monoclinic Ba3In2Bi4 (No. 12) by PET-OMAD-S (machine-learned potential) (remark: without LO-TO splitting) -> ω_max(Γ) 126 1/cm
trigonal Pb2Ge3C (No. 156) by MACE-MPA-0 (machine-learned potential) (remark: without LO-TO splitting) -> ω_max(Γ) 451 1/cm
Hf6AlGa2N3 (C2/m) by PET-MAD-S 1.6 (machine-learned potential) (remark: without LO-TO splitting) -> ω_max(Γ) 538 1/cm
CuPt-ordered Ga2PAs (R3m), at 1 GPa by GFN1-xTB (tight binding) (remark: without LO-TO splitting) -> ω_max(Γ) 311 1/cm
C2H2N2S2 (Pbca), at 4.5 GPa by r2SCAN+D3(BJ) (remark: doubtful: the cells may differ in a second way, such as a distortion that only some of them made, so their differences needn't come from the stated change; without LO-TO splitting) -> ω_max(Γ) 3224 1/cm
HfNbZn6 (P4/mmm) by DFT-PBEsol (remark: without LO-TO splitting) -> ω_max(Γ) 232 1/cm
tetragonal PtNiSi (No. 129) by DFT-PBEsol (remark: without LO-TO splitting) -> ω_max(Γ) 456 1/cm
triclinic C14N2H6SeS (No. 1), under 4.5 GPa pressure by rVV10 (remark: without LO-TO splitting) -> ω_max(Γ) 3209 1/cm
rhombohedral BaTiH4 (No. 166) by DFT-PBEsol (remark: without LO-TO splitting) -> ω_max(Γ) 1590 1/cm
triclinic C38H40Cl6N6O2S2 (No. 2), under 2 GPa pressure by r2SCAN+D3(BJ) (remark: doubtful: the cell isn't fully relaxed; without LO-TO splitting) -> ω_max(Γ) 3205 1/cm
triclinic BaLaZnNbO6 (No. 1) by MACE-MPA-0 (machine-learned potential) (remark: without LO-TO splitting) -> ω_max(Γ) 720 1/cm
rhombohedral Nb3WO6 (No. 146) by PET-OMAD-S (machine-learned potential) (remark: without LO-TO splitting) -> ω_max(Γ) 648 1/cm